isolated neutral C–Xe diatomic system, state: lowest found, ratio: interaction energy / unscreened nuclear repulsion energy
functional: scalar-relativistic r2SCAN
remark: not checked against measurements
screening function at r = 1.6 Å: 0.00158
screening function at r = 1.8 Å: 0.000607
screening function at r = 2 Å: 0.000144
screening function at r = 2.2 Å: -6.73e-05
screening function at r = 2.4 Å: -0.000147

isolated neutral Rh–In diatomic system, state: lowest found, ratio: interaction energy / unscreened nuclear repulsion energy
functional: scalar-relativistic r2SCAN
remark: not checked against measurements
screening function at r = 1.4 Å: 0.00186
screening function at r = 1.5 Å: 0.00124
screening function at r = 1.6 Å: 0.000798
screening function at r = 1.8 Å: 0.000262
screening function at r = 2 Å: -4.06e-07
screening function at r = 2.2 Å: -0.000127

isolated neutral Fe–Zr diatomic system, state: lowest found, ratio: interaction energy / unscreened nuclear repulsion energy
functional: scalar-relativistic r2SCAN
remark: not checked against measurements
screening function at r = 0.6 Å: 0.0379
screening function at r = 0.7 Å: 0.0246
screening function at r = 0.8 Å: 0.0154

isolated neutral S–Os diatomic system, state: lowest found, ratio: interaction energy / unscreened nuclear repulsion energy
functional: scalar-relativistic r2SCAN
remark: not checked against measurements; lacks spin-orbit coupling, which matters here
screening function at r = 1 Å: 0.00707
screening function at r = 1.1 Å: 0.00478
screening function at r = 1.2 Å: 0.00312
screening function at r = 1.3 Å: 0.00195
screening function at r = 1.4 Å: 0.00112
screening function at r = 1.5 Å: 0.000541

isolated neutral Nb–Ta diatomic system, state: lowest found, ratio: interaction energy / unscreened nuclear repulsion energy
functional: scalar-relativistic r2SCAN
remark: not checked against measurements
screening function at r = 0.8 Å: 0.0110
screening function at r = 0.9 Å: 0.00738
screening function at r = 1 Å: 0.00490

an isolated pair of neutral Ne and Xe atoms, lowest electronic state found, the interaction energy over the bare nuclei's repulsion
functional: scalar-relativistic r2SCAN
remark: this method missed its lab check on noble gases' repulsion below 80 eV
screening function at r = 0.5 Å: 0.0675
screening function at r = 0.6 Å: 0.0473
screening function at r = 0.7 Å: 0.0345
screening function at r = 0.8 Å: 0.0248
screening function at r = 0.9 Å: 0.0175
screening function at r = 1 Å: 0.0123

isolated neutral Cl–Hg diatomic system, state: lowest found, ratio: interaction energy / unscreened nuclear repulsion energy
functional: scalar-relativistic r2SCAN
remark: not checked against measurements
screening function at r = 0.7 Å: 0.0230
screening function at r = 0.8 Å: 0.0158
screening function at r = 0.9 Å: 0.0109
screening function at r = 1 Å: 0.00763
screening function at r = 1.1 Å: 0.00541
screening function at r = 1.2 Å: 0.00385

isolated neutral Sr–Cs diatomic system, state: lowest found, ratio: interaction energy / unscreened nuclear repulsion energy
functional: scalar-relativistic r2SCAN
remark: not checked against measurements
screening function at r = 0.8 Å: 0.0166
screening function at r = 0.9 Å: 0.0121
screening function at r = 1 Å: 0.00914
screening function at r = 1.1 Å: 0.00704
screening function at r = 1.2 Å: 0.00546
screening function at r = 1.3 Å: 0.00424

isolated neutral S–Co diatomic system, state: lowest found, ratio: interaction energy / unscreened nuclear repulsion energy
functional: scalar-relativistic r2SCAN
remark: not checked against measurements; r2SCAN's free Co atom has a configuration that isn't the lowest in CCSD(T)
screening function at r = 0.8 Å: 0.0197
screening function at r = 0.9 Å: 0.0128
screening function at r = 1 Å: 0.00853
screening function at r = 1.1 Å: 0.00570
screening function at r = 1.2 Å: 0.00373
screening function at r = 1.3 Å: 0.00226

isolated neutral Fe–Cd diatomic system, state: lowest found, ratio: interaction energy / unscreened nuclear repulsion energy
functional: scalar-relativistic r2SCAN
remark: not checked against measurements
screening function at r = 1.3 Å: 0.00296
screening function at r = 1.4 Å: 0.00212
screening function at r = 1.5 Å: 0.00150
screening function at r = 1.6 Å: 0.00104
screening function at r = 1.8 Å: 0.000465
screening function at r = 2 Å: 0.000169

isolated neutral Cr–La diatomic system, state: lowest found, ratio: interaction energy / unscreened nuclear repulsion energy
functional: scalar-relativistic r2SCAN
remark: not checked against measurements; r2SCAN's free La atom has a configuration that isn't the lowest in CCSD(T)
screening function at r = 1 Å: 0.00726
screening function at r = 1.1 Å: 0.00494
screening function at r = 1.2 Å: 0.00338
screening function at r = 1.3 Å: 0.00224
screening function at r = 1.4 Å: 0.00145
screening function at r = 1.5 Å: 0.000895

an isolated pair of neutral He and Nb atoms, lowest electronic state found, the interaction energy over the bare nuclei's repulsion
functional: scalar-relativistic r2SCAN
remark: not checked against measurements
screening function at r = 0.3 Å: 0.189
screening function at r = 0.35 Å: 0.158
screening function at r = 0.4 Å: 0.132
screening function at r = 0.45 Å: 0.109
screening function at r = 0.5 Å: 0.0903
screening function at r = 0.6 Å: 0.0625

isolated neutral Tc–Hf diatomic system, state: lowest found, ratio: interaction energy / unscreened nuclear repulsion energy
functional: scalar-relativistic r2SCAN
remark: not checked against measurements; r2SCAN's free Tc atom has a configuration that isn't the lowest in CCSD(T); lacks spin-orbit coupling, which matters here
screening function at r = 1.1 Å: 0.00301
screening function at r = 1.2 Å: 0.00193
screening function at r = 1.3 Å: 0.00119
screening function at r = 1.4 Å: 0.000687
screening function at r = 1.5 Å: 0.000350
screening function at r = 1.6 Å: 0.000130

isolated neutral B–Te diatomic system, state: lowest found, ratio: interaction energy / unscreened nuclear repulsion energy
functional: scalar-relativistic r2SCAN
remark: not checked against measurements
screening function at r = 0.45 Å: 0.0930
screening function at r = 0.5 Å: 0.0778
screening function at r = 0.6 Å: 0.0540
screening function at r = 0.7 Å: 0.0377
screening function at r = 0.8 Å: 0.0268
screening function at r = 0.9 Å: 0.0194

isolated neutral Mg–Mo diatomic system, state: lowest found, ratio: interaction energy / unscreened nuclear repulsion energy
functional: scalar-relativistic r2SCAN
remark: not checked against measurements
screening function at r = 0.2 Å: 0.259
screening function at r = 0.25 Å: 0.200
screening function at r = 0.3 Å: 0.156
screening function at r = 0.35 Å: 0.125
screening function at r = 0.4 Å: 0.103
screening function at r = 0.45 Å: 0.0850

isolated neutral C–Ge diatomic system, state: lowest found, ratio: interaction energy / unscreened nuclear repulsion energy
functional: scalar-relativistic r2SCAN
remark: not checked against measurements
screening function at r = 1.5 Å: -0.00118